First-principles data

We ran r2SCAN on cubic VFeSb and found that its magnetic moment per atom is 0.0 μ_B/atom.
We ran r²SCAN+U+rVV10 on NiZrF7 (#9) (remark: the magnetic order is undecided) and found that its magnetic moment per atom is 0.3 μ_B/atom.
We ran r²SCAN+U on AlMoO3 (#148) and found that its magnetic moment per atom is 0.0 μ_B/atom.
We ran r2SCAN on Fe2Co3Al (#65) and found that its magnetic moment per atom is 1.7 μ_B/atom.
We ran r2SCAN on BaGa4 (#139) and found that its magnetic moment per atom is 0.0 μ_B/atom.
We ran r2SCAN on FeTiN (P4/nmm) and found that its magnetic moment per atom is 0.0 μ_B/atom.
We ran r2SCAN on TiSi2N4 (P-3m1) and found that its magnetic moment per atom is 0.0 μ_B/atom.
We ran r²SCAN+rVV10 on copper(I) iodide (#11) and found that its magnetic moment per atom is 0.0 μ_B/atom.